formula  space group  theory  remark  result
Hf2ZrTe3H6  No. 8  DFT (PBEsol)  without LO-TO splitting  highest zone-center phonon frequency 1312 cm⁻¹
ordered Cd0.6Hg0.4Se0.6Te0.4  No. 8  HISS  -  theoretical band gap 0.81 eV